At the HSE06 level, monoclinic Cu6GdLa17O36 [C2/m] (remark: the magnetic order is undecided) shows a magnetic moment of 0.1 Bohr magnetons per atom. At the r2SCAN+rVV10 level, monoclinic ISb3Zn2 [C2/c] shows a magnetic moment of 0.0 Bohr magnetons per atom. According to r2SCAN+U, orthorhombic O25Ti4W6 [Cmmm] (remark: the magnetic order is undecided) has a magnetic moment of 0.0 Bohr magnetons per atom. According to r2SCAN+rVV10, orthorhombic As3O6Sb [P2_12_12_1] has a magnetic moment of 0.0 Bohr magnetons per atom. According to r2SCAN, trigonal N2NaSc6 [P-3m1] (remark: the magnetic order is undecided) has a magnetic moment of 0.2 Bohr magnetons per atom. At the HSE06+D3 level, chalcopyrite As2MnSn shows a magnetic moment of 0.0 Bohr magnetons per atom. According to r2SCAN+rVV10, tetragonal Be(HCO3)2 [P4_122] has a magnetic moment of 0.0 Bohr magnetons per atom. According to r2SCAN, monoclinic O20Sn3Ta7 [Cc] (remark: the magnetic order is undecided) has a magnetic moment of 0.0 Bohr magnetons per atom. At the r2SCAN level, triclinic Bi4Nb10O36TcU [P-1] (remark: the magnetic order is undecided) shows a magnetic moment of 0.1 Bohr magnetons per atom. According to HSE06, monoclinic AsGaO4 [C2/m] has a magnetic moment of 0.0 Bohr magnetons per atom. According to r2SCAN, AgPt2O6 [P42/mnm] has a magnetic moment of 0.0 Bohr magnetons per atom. At the r2SCAN level, hexagonal Co7Ge4 [P6_3/mmc] shows a magnetic moment of 0.6 Bohr magnetons per atom. At the r2SCAN+rVV10 level, tetragonal Au2MgPb4Pt4SnZr4 [I-4] shows a magnetic moment of 0.0 Bohr magnetons per atom. According to OFR2, orthorhombic AlGe3Pt4 [Pmn2_1] has a magnetic moment of 0.0 Bohr magnetons per atom. According to r2SCAN+rVV10, tetragonal As27In11Mg8Sn8 [I-4m2] has a magnetic moment of 0.0 Bohr magnetons per atom. According to PBEsol, cubic Cu16Mg6Si7 [Fm-3m] has a magnetic moment of 0.0 Bohr magnetons per atom.